MACE-MPA-0 (machine-learned potential) run on Ga9TiSc2 [No. 123], Al-for-Ga substitution (Al_Ga) (site 4 of 4), sublattice concentration 1/18 finished: ΔE_sub = 0.03 eV
HSE06 hybrid DFT run on WHfSi [No. 62], Co-for-Si substitution (Co_Si), sublattice concentration 1/8 finished: ΔE_sub = 2.71 eV
DFT-LDA run on InTlCu2S4 [No. 82], Ti-for-In substitution (Ti_In), sublattice concentration 1/4 (remark: doubtful: it includes the strain energy of another functional's geometry) finished: ΔE_sub = -1.21 eV
HSE06 hybrid DFT run on Ba4GeP [No. 123], C-for-P substitution (C_P), sublattice concentration 1/4 finished: ΔE_sub = 5.28 eV
DFT (PBEsol) run on SnB2O3F2 [No. 157], Ge-for-Sn substitution (Ge_Sn), sublattice concentration 1/8 (remark: doubtful: it includes the strain energy of another functional's geometry) finished: ΔE_sub = 0.67 eV
SevenNet-0 (machine-learned potential) run on Ba3SnN [Pm-3m], Ge substituting for Sn, 1 in 8 finished: ΔE_sub = 0.72 eV
DFT-LDA run on GeSi4C4Sn [No. 8], Al-for-Ge substitution (Al_Ge), sublattice concentration 1/5 (remark: doubtful: it includes the strain energy of another functional's geometry) finished: ΔE_sub = 0.16 eV
r2SCAN meta-GGA run on Bi4InAg3Sr2 [No. 21], Pd-for-Ag substitution (Pd_Ag) (4-fold site), sublattice concentration 1/9 finished: ΔE_sub = -0.32 eV
DFT-LDA run on Ir3PuB2 [No. 191], Pd-for-Ir substitution (Pd_Ir), sublattice concentration 1/18 (remark: doubtful: it includes the strain energy of another functional's geometry) finished: ΔE_sub = 0.57 eV
r2SCAN+SOC run on TiWTa4C6 [No. 156], Nb-for-Ta substitution (Nb_Ta) (site 2 of 4), sublattice concentration 1/16 (remark: doubtful: it includes the strain energy of another functional's geometry) finished: ΔE_sub = -0.10 eV
r2SCAN meta-GGA run on SiC (silicon carbide) [No. 156], W-for-Si substitution (W_Si) (site 1 of 5), sublattice concentration 1/20 (remark: doubtful) finished: ΔE_sub = 4.67 eV
r2SCAN+SOC run on Al2InN2As [No. 8], S-for-N substitution (S_N) (site 1 of 4), sublattice concentration 1/12 (remark: doubtful: it includes the strain energy of another functional's geometry) finished: ΔE_sub = -0.17 eV
HSE06 hybrid DFT run on L10 VIr [P4/mmm], Zn substituting for V, 1 in 16 finished: ΔE_sub = 0.60 eV
AM05 run on Bi2Pt3Se2 [No. 199], Pd-for-Pt substitution (Pd_Pt), sublattice concentration 1/12 (remark: doubtful: it includes the strain energy of another functional's geometry) finished: ΔE_sub = -0.41 eV
r2SCAN+SOC run on La2InGa [P4/mmm], Sn substituting for Ga, 1 in 8 (remark: doubtful: it includes the strain energy of another functional's geometry) finished: ΔE_sub = -0.25 eV
MACE-MPA-0+D3(BJ) (machine-learned potential) run on SrGa4O7 [C2/c], Sc substituting for Ga (site 2 of 2), 1 in 8 finished: ΔE_sub = -3.29 eV
PET-OMat-S (machine-learned potential) run on Ir5Rh [Amm2], Pd substituting for Rh, 1 in 6 finished: ΔE_sub = 0.42 eV
PET-OMat-S (machine-learned potential) run on In3Se4 [R-3m], Ni substituting for In (3-fold site), 1 in 12 (remark: doubtful: it includes the strain energy of another functional's geometry) finished: ΔE_sub = 1.22 eV
r2SCAN+rVV10 run on In4TlI5 [No. 12], Cd-for-In substitution (Cd_In) (site 2 of 2), sublattice concentration 1/12 finished: ΔE_sub = 0.82 eV
r2SCAN+D3(BJ)-ATM run on 2H ε-gallium selenide, Li-for-Se substitution (Li_Se) (site 1 of 2), sublattice concentration 1/16 (remark: doubtful) finished: ΔE_sub = 2.37 eV
r2SCAN+SOC run on AuPd3YB [No. 191], Hf-for-Y substitution (Hf_Y) (18-fold site), sublattice concentration 1/6 (remark: doubtful: it includes the strain energy of another functional's geometry) finished: ΔE_sub = 1.79 eV
DFT (PBEsol) run on CrMnYSi2 [No. 119], Lu-for-Y substitution (Lu_Y), sublattice concentration 1/5 finished: ΔE_sub = 0.16 eV
r2SCAN meta-GGA run on PtCoY2C [No. 123], Ni-for-Co substitution (Ni_Co), sublattice concentration 1/6 finished: ΔE_sub = -0.28 eV
DFT (PBEsol) run on ZrCu2Tl2S4 [No. 2], Sb-for-S substitution (Sb_S) (3-fold site), sublattice concentration 1/12 finished: ΔE_sub = 2.44 eV